First-principles data

Crystal & Symmetry & System & Functional & Remark & Result & expt. \\
\hline
AgO$_{12}$V$_{7}$ & No. 12 & - & r²SCAN & - & magnetic moment 0.01 μB per atom & - \\
CaMnSnO4 & Imma & +2% uniaxial strain along [100] & MACE-MPA-0 (machine-learned potential) & - & energy relative to the unstrained cell 1.994 meV/atom; uniaxial stress, positive in tension 2.225 GPa & - \\
L12 Co$_{3}$Pd & - & - & GGA-PBE & - & density 9.693 g/cm³; mean distance to the nearest neighbour 2.579 Å; lattice constant a 3.647 Å; mean distance from the Pd site to its 12 nearest neighbours 2.579 Å & - \\
Fe$_{3}$Na$_{2}$O$_{8}$Ta & No. 12 & - & PBE+U & - & formation energy -2.15 eV per atom & - \\
indium(II) selenide & - & two-dimensional structure, +2.4% biaxial strain in its plane & vdW-DF-C09 & - & electron affinity 4.61 eV & - \\
Mg2CdZn5O8 & Cm & - & LDA & doubtful: it includes the strain energy of another functional's geometry & formation energy -1.92 eV per atom & - \\
Ga8P3As5 & P2 & -2.25% uniaxial strain along [100], other dimensions held & r²SCAN & - & calculated band gap 1.40 eV & - \\
C$_{4}$HfSi$_{3}$ & No. 156 & - & GGA-PBE & doubtful & hole mass (harmonic mean over directions) 0.686 m_e & - \\
Ga$_{2}$O$_{6}$PbZn & No. 187 & - & SevenNet-l3i5 (machine-learned potential) & without LO-TO splitting & highest zone-center phonon 664 cm⁻¹ & - \\
ordered Al$_{0.2}$Sc$_{0.8}$N & No. 166 & +2% biaxial strain in the (0001) plane & HSE & - & calculated band gap 1.15 eV & - \\
HfNbTi2O8 & Pm & +3.6% [100]/[010] shear strain & GGA-PBEsol & - & largest spin moment on one atom 0.204 μB & - \\
PbSi7 & I-42m & on the lattice of GeSi7 & r²SCAN & - & mean distance to the nearest neighbour 2.330 Å; mean distance from the Pb site to its 4 nearest neighbours 2.554 Å & - \\
iron dichloride & No. 12 & on the lattice of MnCl2 & rVV10 & - & highest zone-centre vibration of the computed cell 249.1 cm⁻¹; largest spin moment on one atom 3.453 μB & unstrained FeCl2 (hexagonal, R-3m): ordered moment = 4.4 μB (for Fe, neutron diffraction) \\
NiPt$_{3}$Si$_{4}$ & No. 6 & +3% biaxial strain in the (001) plane & GGA-PBE & - & density of states within about 0.2 eV of the Fermi level 0.256 states/eV per atom; energy relative to the unstrained cell 19.15 meV/atom; mean in-plane stress, positive in tension 6.798 GPa & - \\
trirutile nickel tantalate & - & spins ferromagnetic & revTPSS & - & calculated band gap 1.32 eV & - \\
ordered Ga$_{0.75}$Al$_{0.25}$Sb$_{0.75}$As$_{0.25}$ & No. 38 & +2.4% biaxial strain in the (001) plane & GGA-PBE & - & volume 29.1 Å³ per atom & - \\
Ag$_{3}$AsCa$_{3}$P$_{2}$ & No. 189 & P-62m order with 44% unlike pairs & r²SCAN & - & volume 20.4 Å³ per atom & - \\
CTaV & No. 156 & - & vdW-DF-C09 & - & formation energy -0.58 eV per atom & - \\
BaClF & No. 129 & - & GGA-PBEsol & without LO-TO splitting & highest zone-center phonon 283 cm⁻¹ & - \\
KO4Cl & I41/a & - & GGA-PBEsol & - & density 2.546 g/cm³; mean distance to the nearest neighbour 1.693 Å; lattice constant a 5.248 Å; lattice constant c 13.12 Å; mean distance from the Cl site to its 4 nearest neighbours 1.462 Å & KO4Cl (orthorhombic, Pnma): density = 2.524 g/cm³ (284 K, listed as specific gravity) \\
HfO$_{4}$Sn & No. 65 & -1% biaxial strain in the (001) plane & PET-OMat-S (machine-learned potential) & - & volume 12.5 Å³ per atom & - \\
N$_{2}$OSiZr & No. 9 & - & r²SCAN & - & volume 15.4 Å³ per atom & - \\
CPtSiSn & No. 156 & at 3 GPa & rev-vdW-DF2 & - & density of states within about 0.2 eV of the Fermi level 0.375 states/eV per atom & - \\
KO$_{6}$Ti$_{2}$Y & No. 38 & on the lattice of KYHf2O6 & LAK & - & hole mass (harmonic mean over directions) 1.621 m_e & - \\
GePd$_{3}$SnZn$_{3}$ & No. 6 & - & GGA-PBEsol & - & formation energy -0.34 eV per atom & - \\
Cr$_{4}$LuTb & No. 216 & - & GGA-PBEsol & - & density 9.788 g/cm³; mean distance to the nearest neighbour 2.674 Å; lattice constant a 7.164 Å; mean distance from the Cr site to its 6 nearest neighbours 2.533 Å & - \\
SiGe & P-6m2 & - & GW (G0W0 from PBE) & - & calculated smallest direct gap 1.106 eV & - \\
ordered In$_{0.5}$Ga$_{0.5}$S$_{0.5}$Se$_{0.5}$ & No. 160 & +1.6% biaxial strain in the (0001) plane & GW (G0W0 from PBE) & - & calculated band gap 1.15 eV & - \\
I$_{4}$SSb$_{4}$Se$_{3}$ & No. 6 & - & PBE+D3(BJ) & - & electron effective mass 0.32 electron masses & - \\
Ta2NbMoSe8 & P3m1 & - & PBE+D3(BJ) & doubtful & density of states within about 0.4 eV of the Fermi level 0.518 states/eV per atom & - \\
HI$_{2}$NaZn & No. 47 & - & GGA-PBEsol & - & volume 23.7 Å³ per atom & - \\
ordered MoS$_{0.5}$SeTe$_{0.5}$ & No. 156 & +1.5% biaxial strain in the (0001) plane & GW (G0W0 from PBE) & doubtful & calculated band gap 0.97 eV & - \\